Calculated properties

Calculations on substitutional B at a Si dangling-bond site back-bonded to three N atoms near the SiO<sub>2</sub>/Si<sub>3</sub>N<sub>4</sub> interface (6.8 Å into the a-Si<sub>3</sub>N<sub>4</sub> from interface 1) with HSE06 (remark: one site in one model; shallow levels aren't counted) yield a stable defect charge at E<sub>F</sub> − E<sub>V</sub> = 0, with E<sub>V</sub> that of a-Si<sub>3</sub>N<sub>4</sub> of 0.00 e and a charge state of lowest formation energy at the conduction band minimum of amorphous Si<sub>3</sub>N<sub>4</sub> of -2 e.